Simulation summary

crystal  symmetry  method  result
barium palladium oxide BaPdO3  P63cm  r2SCAN  spontaneous polarisation 9.6 μC/cm²; switching barrier upper bound 4.1 meV/atom; polar well depth upper bound 4.1 meV/atom; ideal switching field upper bound 7.0 MV/cm; non-polar reference's energy above the crystal 4.1 meV/atom
orthorhombic perovskite RbNbO3  -  r2SCAN  spontaneous polarisation 59.3 μC/cm²; switching barrier upper bound 23.7 meV/atom; polar well depth upper bound 23.7 meV/atom; ideal switching field upper bound 7.2 MV/cm; non-polar reference's energy above the crystal 23.7 meV/atom
barium strontium gallium oxide BaSrGa4O8  Imm2  r2SCAN  spontaneous polarisation 84.9 μC/cm²; switching barrier upper bound 97.8 meV/atom; polar well depth upper bound 97.8 meV/atom; ideal switching field upper bound 31.7 MV/cm; non-polar reference's energy above the crystal 97.8 meV/atom
ordered Mg0.5Cd0.5Se  Cm  r2SCAN+rVV10  spontaneous polarisation 50.2 μC/cm²; switching barrier upper bound 69.5 meV/atom; polar well depth upper bound 69.5 meV/atom; ideal switching field upper bound 22.8 MV/cm; non-polar reference's energy above the crystal 69.5 meV/atom
indium chromium vanadium oxide In2CrVO6  R3  r2SCAN+U  spontaneous polarisation 75.2 μC/cm²; switching barrier upper bound 68.8 meV/atom
MgZnO2  P3m1  r2SCAN  spontaneous polarisation 79.6 μC/cm²; switching barrier upper bound 24.8 meV/atom; polar well depth upper bound 5.3 meV/atom; ideal switching field upper bound 16.6 MV/cm; non-polar reference's energy above the crystal 5.3 meV/atom
BaLaON  Pmc21  r2SCAN  spontaneous polarisation 53.6 μC/cm²; switching barrier upper bound 23.0 meV/atom; polar well depth upper bound 23.0 meV/atom; ideal switching field upper bound 7.7 MV/cm; non-polar reference's energy above the crystal 23.0 meV/atom
Sr2Al2O5  Ima2  r2SCAN  spontaneous polarisation 2.6 μC/cm²; switching barrier upper bound 5.2 meV/atom; polar well depth upper bound 5.2 meV/atom; ideal switching field upper bound 40.7 MV/cm; non-polar reference's energy above the crystal 5.2 meV/atom
calcium vanadium oxide CaV2O4  P21/m  r2SCAN+U  spontaneous polarisation 0.0 μC/cm²
scandium indium chromium oxide ScIn2CrO6  R3  r2SCAN+U  spontaneous polarisation 80.7 μC/cm²; switching barrier upper bound 95.1 meV/atom; polar well depth upper bound 50.5 meV/atom; ideal switching field upper bound 50.2 MV/cm; non-polar reference's energy above the crystal 50.5 meV/atom
MgCdSeS  P3m1  r2SCAN+rVV10  spontaneous polarisation 51.5 μC/cm²; switching barrier upper bound 85.7 meV/atom; polar well depth upper bound 85.7 meV/atom; ideal switching field upper bound 28.5 MV/cm; non-polar reference's energy above the crystal 85.7 meV/atom
Sr2ScAlS5  Cmc21  r2SCAN  spontaneous polarisation 33.4 μC/cm²; switching barrier upper bound 173 meV/atom; polar well depth upper bound 173 meV/atom; ideal switching field upper bound 91.6 MV/cm; non-polar reference's energy above the crystal 173 meV/atom